crystal  theory  d_max(Al-F) within the adsorbate [angstrom]
adsorbed Al(N(CH3)2)F2 on the mixed Al–Ru-terminated (110) facet of RuAl  rev-vdW-DF2  1.81